Ti$_{3}$Nb (space group Amm2) | r2SCAN | mean density of states in a window of roughly ±0.2 eV centred on E$_{F}$ 1.552 states/eV per atom | Fermi velocity averaged over the Fermi surface 2.642 10⁵ m/s
Ca$_{2}$Pd$_{2}$Bi, thin (100)-oriented layer, thickness t ≈ 8 Å (ordered-cell indices), Mg substitution at the outermost Ca sites | PBEsol (remark: doubtful) | mean density of states in a window of roughly ±0.2 eV centred on E$_{F}$ 0.366 states/eV per atom
MgZrSb$_{2}$ (space group P-3m1) | PBEsol | mean density of states in a window of roughly ±0.2 eV centred on E$_{F}$ 0.338 states/eV per atom | Fermi velocity averaged over the Fermi surface 5.673 10⁵ m/s | Hill shear modulus 34.54 GPa | E$_{Hill}$ 88.46 GPa | c$_{11}$ 95.27 GPa | c$_{12}$ 48.93 GPa
WTaAs$_{3}$ (space group C2/m), (100) surface plane, thickness t = 11.0 Å | HISS | mean density of states in a window of roughly ±0.2 eV centred on E$_{F}$ 0.388 states/eV per atom
SmMnSi (space group P4/nmm) | r2SCAN (remark: doubtful: it relaxed to a cell whose proportions differ from the given one's by over 8%) | mean density of states in a window of roughly ±0.2 eV centred on E$_{F}$ 1.833 states/eV per atom | spin polarization ratio near the Fermi energy 65.47 % | largest local magnetic moment (spin contribution) 5.749 Bohr magnetons
Co$_{2}$Ni, thin (001)-oriented layer, t$_{film}$ ≈ 10 Å, surface ∥ parent {100}_cubic | PBEsol | mean density of states in a window of roughly ±0.2 eV centred on E$_{F}$ 1.162 states/eV per atom | largest local magnetic moment (spin contribution) 1.910 Bohr magnetons
Y$_{6}$SiTe$_{3}$S$_{2}$ (space group C2/m), (100) surface plane, thickness t = 10.0 Å | PBEsol | mean density of states in a window of roughly ±0.2 eV centred on E$_{F}$ 0.667 states/eV per atom
Pd$_{8}$AgZn$_{2}$ (space group C2/m), (100) surface plane, thickness t = 6.5 Å | r2SCAN (remark: doubtful: the average over energy may be far from the value at the Fermi level itself, and can even change the other way) | mean density of states in a window of roughly ±0.2 eV centred on E$_{F}$ 0.784 states/eV per atom
BaLa5Sb6 (space group C2/m), (010) surface, 13.9 Å film | r2SCAN | mean density of states in a window of roughly ±0.2 eV centred on E$_{F}$ 0.349 states/eV per atom
Ca2AgAuAs2 (space group P-6m2) | r2SCAN | mean density of states in a window of roughly ±0.2 eV centred on E$_{F}$ 0.022 states/eV per atom
W$_{3}$RuIr$_{2}$ (space group P4/mmm), (101) surface plane, thickness t = 8.0 Å | r2SCAN | mean density of states in a window of roughly ±0.2 eV centred on E$_{F}$ 0.888 states/eV per atom
VSn (space group P6/mmm), (10-11) surface plane, thickness t = 7.6 Å | r2SCAN (remark: doubtful: the average over energy may be far from the value at the Fermi level itself, and can even change the other way) | mean density of states in a window of roughly ±0.2 eV centred on E$_{F}$ 0.814 states/eV per atom
MgYPdAg (space group F-43m), (110) surface plane, thickness t = 21.6 Å | r2SCAN | mean density of states in a window of roughly ±0.2 eV centred on E$_{F}$ 0.640 states/eV per atom
Pd2Al, (001) film, about 15 Å thick, with Ag for the outermost Pd | vdW-DF3-opt1 (remark: doubtful) | mean density of states in a window of roughly ±0.2 eV centred on E$_{F}$ 0.364 states/eV per atom
Ti5CN4 (space group I4/mmm) | LDA | mean density of states in a window of roughly ±0.2 eV centred on E$_{F}$ 0.383 states/eV per atom
ZrPd2Al5 (space group I4/mmm) | r2SCAN | mean density of states in a window of roughly ±0.2 eV centred on E$_{F}$ 0.188 states/eV per atom
Sc$_{3}$Se (space group Cmcm) | PBEsol | mean density of states in a window of roughly ±0.2 eV centred on E$_{F}$ 1.027 states/eV per atom
FePt$_{4}$Zn (space group P4/mmm), (110) surface plane, thickness t = 3.9 Å | HSE03 | mean density of states in a window of roughly ±0.2 eV centred on E$_{F}$ 0.446 states/eV per atom | spin polarization ratio near the Fermi energy -3.61 % | largest local magnetic moment (spin contribution) 3.575 Bohr magnetons
C14 YRu$_{2}$, (10-10) surface plane, thickness t = 13.5 Å | r2SCAN | mean density of states in a window of roughly ±0.2 eV centred on E$_{F}$ 1.173 states/eV per atom
VRu, thin (110)-oriented layer, approximately 8 Å thick, with Mn on the outermost Ru sites | r2SCAN (remark: doubtful) | mean density of states in a window of roughly ±0.2 eV centred on E$_{F}$ 0.779 states/eV per atom | spin polarization ratio near the Fermi energy -50.22 % | largest local magnetic moment (spin contribution) 2.919 Bohr magnetons
ScPtPdIn (space group F-43m), (110) surface plane, thickness t = 6.9 Å | r2SCAN+SOC | mean density of states in a window of roughly ±0.2 eV centred on E$_{F}$ 0.519 states/eV per atom
PdAu$_{2}$Sn$_{6}$ (space group C2/m), (100) surface plane, thickness t = 5.0 Å | r2SCAN | mean density of states in a window of roughly ±0.2 eV centred on E$_{F}$ 0.441 states/eV per atom
SrFeN$_{2}$, thin (110)-oriented layer, thickness t ≈ 9 Å (ordered-cell indices), As substitution at the outermost N sites | r2SCAN | mean density of states in a window of roughly ±0.2 eV centred on E$_{F}$ 0.530 states/eV per atom
Sc3As2S (space group Immm), (010) surface, 5.3 Å film | r2SCAN | mean density of states in a window of roughly ±0.2 eV centred on E$_{F}$ 0.373 states/eV per atom
PtPd$_{3}$ (space group I4/mmm) | r2SCAN-L | mean density of states in a window of roughly ±0.2 eV centred on E$_{F}$ 2.069 states/eV per atom | Fermi velocity averaged over the Fermi surface 2.538 10⁵ m/s
CeIr2Sn2 (space group P4/nmm) | r2SCAN | mean density of states in a window of roughly ±0.2 eV centred on E$_{F}$ 1.121 states/eV per atom | spin polarization ratio near the Fermi energy 58.59 % | largest local magnetic moment (spin contribution) 0.865 Bohr magnetons
La$_{5}$RuTe$_{4}$ (space group I4/m), (001) surface plane, thickness t = 6.4 Å | r2SCAN+SOC | mean density of states in a window of roughly ±0.2 eV centred on E$_{F}$ 0.807 states/eV per atom
Co$_{4}$PdNi (space group Amm2), (010) surface plane, thickness t = 7.6 Å | HSE06 | mean density of states in a window of roughly ±0.2 eV centred on E$_{F}$ 0.242 states/eV per atom | spin polarization ratio near the Fermi energy 1.34 % | largest local magnetic moment (spin contribution) 2.293 Bohr magnetons
VCu$_{2}$, thin (101)-oriented layer, t$_{film}$ ≈ 10 Å, surface ∥ parent {331}_cubic | PBEsol | mean density of states in a window of roughly ±0.2 eV centred on E$_{F}$ 0.956 states/eV per atom
Sr2LaRh (space group R3m), (11-20) surface, 10.4 Å film | LDA | mean density of states in a window of roughly ±0.2 eV centred on E$_{F}$ 0.835 states/eV per atom
Ti$_{3}$Cu$_{2}$ (space group I4/mmm), (101) surface plane, thickness t = 12.0 Å | HSEsol | mean density of states in a window of roughly ±0.2 eV centred on E$_{F}$ 0.649 states/eV per atom
MgYAuCu (space group F-43m), (110) surface, 4.7 Å film | r2SCAN | mean density of states in a window of roughly ±0.2 eV centred on E$_{F}$ 0.876 states/eV per atom